Calculated properties

Crystal	Symmetry	Functional	Electrons per atom (filled shells, Pd 4d)	Band centre from the Fermi level (filled shells, Pd 4d) [eV]	Electrons per atom (filled shells, Sn 5s)	Band centre from the Fermi level (filled shells, Sn 5s) [eV]	Electrons per atom (filled shells, Sn 5p)	Band centre from the Fermi level (filled shells, Sn 5p) [eV]
rhombohedral Pd₃Sn₂Se₂	R3̄m, rhombohedral	DFT (r2SCAN)	9.2	-3.18	1.7	-6.73	2.1	-3.55